1. Ta2Te (space group P4/nmm): PBE magnetic moment 0.00 μ_B/atom
2. W12P7 (space group P-6): PBE ΔHf -0.14 eV per atom
3. Sr₃Co₂O₅Cl₂ (space group Fmmm, no. 69): r2SCAN+U magnetic moment 0.00 μ_B/atom
4. Mn₃Cl₈ (space group C2/m, no. 12): r2SCAN+U+rVV10 maximum on-site magnetic moment 4.36 μ_B, magnetization 0.00 T, energy by which FM order is favored over the best competing order -5 meV per magnetic atom
5. Cs2HgF2 (space group P4/nmm): HSE06 calculated minimum direct energy gap 2.41 eV
6. orthorhombic palladium disulfide: r2SCAN+rVV10 mass density 4.95 g/cc, formation energy with respect to competing phases -30 meV atom⁻¹, cohesive energy 3.88 eV per atom; vs measured: density 4.71 g/cm³ (orthorhombic)
7. LiPb₂F₅ (space group I4₁/a, no. 88): r2SCAN magnetic moment 0.00 μ_B/atom
8. CaMo2B6 (space group P6/mmm): PBE bulk modulus K 214 GPa
9. Mn3Nb6O11 (space group P-3m1): PBE mass density 6.05 g/cc, formation energy with respect to competing phases 82 meV atom⁻¹, cohesive energy 6.42 eV per atom
10. Co₂RhSn (space group F4̄3m, no. 216), compare: mixture: RPBE against the same mixture RPBE energy relative to the mixture of competing phases 224 meV atom⁻¹
11. BaBeSi₂O₆ (space group P2₁, no. 4): HSE06 calculated minimum direct energy gap 7.08 eV
12. SrMn7O12 (space group Im-3): r2SCAN cell volume per atom 10.1 Å^3/atom